Task: estimate the HISS result for a near-interface Ge dangling bond with three Ge back-bonds at GeO2/Ge(001) (1.5 Å into the Ge from interface 2, total charge 0, reaction: Ge• + NH3 → Ge-NH2 + H) (remark: one path at one site in one model; the bonds that change differ from those named; the released atom ends up bonded, not free; not checked against measurements).
Answer: EIS − E(DB⁰) − E(NH3, gas) 0.06 eV and ΔETS vs. DB⁰ + NH3(g) 1.36 eV